DFT results

Task: estimate the r²SCAN result for Cu$_3$Sn(0001) surface (space group P6$_3$/mmc, No. 194).
Answer: workfunction 4.65 eV

Task: estimate the r²SCAN result for the (013) surface of IrPd2Sb3 (space group Pnma).
Answer: workfunction 4.64 eV

Task: estimate the r²SCAN result for MgOsB$_2$(101) surface (space group Pnma, No. 62).
Answer: workfunction 3.64 eV

Q: What does r²SCAN give for Nb$_3$C$_2$HS(0001) surface (space group P$\bar{3}$m1, No. 164)?
A: The workfunction is 6.20 eV.

Q: What does r²SCAN give for Hf$_6$C$_5$O(131) surface (space group C2/m, No. 12)?
A: The workfunction is 3.09 eV.

Q: What does r²SCAN give for the (001) surface of YPt8Cu4 (space group I4/mmm)?
A: The workfunction is 4.89 eV.

Task: estimate the r2SCAN+rVV10 result for the (10-10) surface of GeTe2 (space group P63mc).
Answer: workfunction 4.98 eV

Task: estimate the r2SCAN+rVV10 result for the (010) surface of CsRbPtGe2 (space group P-1).
Answer: workfunction 1.52 eV

Task: estimate the r²SCAN result for Ba$_3$NTe(013) surface (space group Imma, No. 74).
Answer: workfunction 2.66 eV

Q: What does r²SCAN give for the (0001) surface of V2C (space group P-3m1)?
A: The workfunction is 4.77 eV.

Q: What does r²SCAN give for ZrBi$_2$(101) surface (space group I4/mcm, No. 140)?
A: The workfunction is 4.22 eV.

Q: What does r²SCAN give for Ti$_2$Al$_2$N(01$\bar{1}$3) surface (space group P$\bar{3}$m1, No. 164)?
A: The workfunction is 4.01 eV.

Task: estimate the r2SCAN+rVV10 result for TaW$_3$(110) surface (space group Fm$\bar{3}$m, No. 225).
Answer: workfunction 4.89 eV

Q: What does r²SCAN give for CuV$_4$O$_{10}$(001) surface (space group C2/m, No. 12)?
A: The workfunction is 5.19 eV.

Q: What does PBEsol give for fluorite-type CoSi$_2$(331) surface (no spin)?
A: The workfunction is 4.94 eV.
As measured, CoSi2 (Fm-3m) has a work function of 4.4 eV (approximate mid-value of reported values).

Task: estimate the r²SCAN result for Ba$_2$ScIrO$_3$(130) surface (space group Cmcm, No. 63).
Answer: workfunction 2.57 eV

Task: estimate the r²SCAN result for ZrSi2-type HfSi$_2$(001) surface.
Answer: workfunction 4.37 eV
In the lab, HfSi2 (Cmcm) shows a work function of 4.51 eV (298 K).

Task: estimate the r²SCAN result for ZnPdO$_2$(102) surface (space group P4$_2$/mmc, No. 131).
Answer: workfunction 5.28 eV

Task: estimate the r²SCAN result for Y$_3$Co$_8$Ge(0001) surface (space group P6$_3$/mmc, No. 194).
Answer: workfunction 2.71 eV

Task: estimate the r²SCAN result for Sc$_3$Hg$_2$C$_2$(0001) surface (space group R$\bar{3}$m, No. 166).
Answer: workfunction 3.50 eV

Q: What does r²SCAN give for Ti$_2$CuAuSi$_2$(111) surface (space group P$\bar{4}$m2, No. 115)?
A: The workfunction is 4.80 eV.

Task: estimate the PBEsol result for the (112) surface of α-WB (space group I41/amd).
Answer: workfunction 4.89 eV

Task: estimate the r²SCAN result for ThNi$_2$Ir$_3$(30$\bar{3}$1) surface (space group P6/mmm, No. 191) (no spin).
Answer: workfunction 4.46 eV

Q: What does r2SCAN+rVV10 give for TaSe$_3$(10$\bar{1}$) surface (space group P2$_1$/m, No. 11)?
A: The workfunction is 5.21 eV.